Calculated properties

r2SCAN+rVV10 predicts that In3Te4 [R-3m] has a shear modulus G of 17 GPa and an E-modulus of 43 GPa.
r2SCAN meta-GGA predicts that MoAl4 [#8] has a shear modulus G of 81 GPa and an E-modulus of 198 GPa.
r2SCAN meta-GGA predicts that MgNi5B2 [Immm] has a shear modulus G of 57 GPa and an E-modulus of 154 GPa.
r2SCAN meta-GGA predicts that VWB2 [#38] has a shear modulus G of 233 GPa and an E-modulus of 565 GPa.
r2SCAN meta-GGA gives AlB2-type ThAl2 a shear modulus G of 64 GPa and an E-modulus of 156 GPa.
r2SCAN+rVV10 gives V5Ge3 [#193] a shear modulus G of 92 GPa and an E-modulus of 222 GPa.
r2SCAN+rVV10 gives Hg2Zn2Te3Se [C2] a shear modulus G of 19 GPa and an E-modulus of 50 GPa.
r2SCAN meta-GGA gives Co2Pd [#62] a shear modulus G of 86 GPa and an E-modulus of 225 GPa.
r2SCAN+rVV10 gives Ti8Nb [I4/mmm] a shear modulus G of 31 GPa and an E-modulus of 86 GPa.
r2SCAN meta-GGA predicts that D019 Mn3Ga [#194] has a shear modulus G of 61 GPa and an E-modulus of 148 GPa.
DFT (PBEsol) gives Ti6AuIn [#200] a shear modulus G of 70 GPa and an E-modulus of 179 GPa.
r2SCAN meta-GGA predicts that Ti6Al2C [#164] has a shear modulus G of 76 GPa and an E-modulus of 191 GPa.
r2SCAN meta-GGA predicts that CaMg4Cd2 [#136] has a shear modulus G of 19 GPa and an E-modulus of 49 GPa.
r2SCAN+rVV10 gives Zn3SeS2 [#43] a shear modulus G of 33 GPa and an E-modulus of 87 GPa.
r2SCAN+U predicts that CaAu2O4 [#88] has a shear modulus G of 53 GPa and an E-modulus of 138 GPa.
r2SCAN meta-GGA gives NiRh2S4 [#227] a shear modulus G of 45 GPa and an E-modulus of 117 GPa.
r2SCAN+U gives K2CoO2 [P21/c] a shear modulus G of 14 GPa and an E-modulus of 36 GPa.
r2SCAN meta-GGA gives Sc4ZnGa3 [#38] a shear modulus G of 48 GPa and an E-modulus of 120 GPa.
r2SCAN meta-GGA gives FeCoSi [#62] a shear modulus G of 49 GPa and an E-modulus of 136 GPa.
r2SCAN meta-GGA predicts that Sc3Cu2Ga [P-3m1] has a shear modulus G of 44 GPa and an E-modulus of 114 GPa.
r2SCAN meta-GGA predicts that ζ-Mn2N [#60] has a shear modulus G of 86 GPa and an E-modulus of 205 GPa.
r2SCAN+rVV10 predicts that Rb2HfS3 [#62] has a shear modulus G of 12 GPa and an E-modulus of 31 GPa.
r2SCAN meta-GGA gives ScAg5 [#12] a shear modulus G of 29 GPa and an E-modulus of 79 GPa.
r2SCAN+rVV10 predicts that LaAsO4 [I41/a] has a shear modulus G of 54 GPa and an E-modulus of 143 GPa.